formula  system  functional  remark  initial-state Ga 1s binding energy relative to the average for gallium in the defect-free film [eV]  initial-state Ga 1s core-level binding energy shift relative to the same atom in the defect-free structure [eV]
amorphous GaZnO_x (Ga/Zn = 2/1)  Ga atom (bonded to 4 O; 3.47 Å from the defect) at interstitial H (charge +1; as a hydroxyl; nearest metals Ga at 2.4 Å, Zn at 2.5 Å, Ga at 2.6 Å, Ga at 3.0 Å and Ga at 3.1 Å)  DFT (r2SCAN)  not checked against measurements; a learned potential made the glass; without the cell's charged background, about 0.2 eV higher per unit of positive charge; with the core hole its sign may differ  0.01  0.07
amorphous GaZnO_x (Ga/Zn = 1/1)  Ga atom (bonded to 5 O; to 4 O without the defect; 2.78 Å from the defect) at interstitial H (charge +1; as a hydroxyl; nearest metals Zn at 2.2 Å, Zn at 2.5 Å, Ga at 2.7 Å, Zn at 2.7 Å and Ga at 2.8 Å)  DFT (r2SCAN)  not checked against measurements; a learned potential made the glass; includes a lasting rearrangement of the glass; without the cell's charged background, about 0.2 eV higher per unit of positive charge; with the core hole its sign may differ  0.30  -0.08
amorphous GaZnO_x (Ga/Zn = 5/1)  Ga atom (bonded to 3 O; to 4 O without the defect; 1.77 Å from the defect) at an O vacancy (charge 0; the missing O was bonded to 3 Ga; nearest metals Ga at 1.5 Å, Ga at 1.8 Å, Ga at 2.4 Å, Zn at 3.2 Å and Ga at 3.5 Å)  DFT (r2SCAN)  not checked against measurements; a learned potential made the glass; with the core hole its sign may differ  0.11  0.09